First-principles data

We ran r²SCAN on the oxygen interstitial (O_i) in the vicinity of the interface between HfO2/SiO2 and Si0.75Ge0.25(001) coherently strained to silicon (0.9 Å into the amorphous SiO2 from interface 1, the upper (001) face of Si0.75Ge0.25 against SiO2, bonded to 2 Si at charge 0, bonded to 2 Si at charge -2) (remark: one site in one model; shallow levels aren't counted; the defect moves or rebonds away from this site; its depth differs with its charge) and found that its stable charge state across the Si0.75Ge0.25 band gap is -2 e. When a Si dangling bond (backed by three Si) with added OH near the interface of SiO2 on Si0.75Ge0.25(001) strained to Si (0.8 Å into the Si0.75Ge0.25 from interface 2) is calculated with HSE (remark: one site in one model; shallow levels aren't counted; a lower structure may be missing; its depth differs with its charge), the stable charge state across the Si0.75Ge0.25 band gap is 0.00 e. When N on Si's site with added H near the interface of pseudomorphic Si0.75Ge0.25 on Si(001) (0.3 Å into the Si0.75Ge0.25 from interface 1) is calculated with HISS (remark: one site in one model; shallow levels aren't counted; the passivant doesn't stay bonded at the defect), the stable charge state across the Si0.75Ge0.25 band gap is 0.00 e.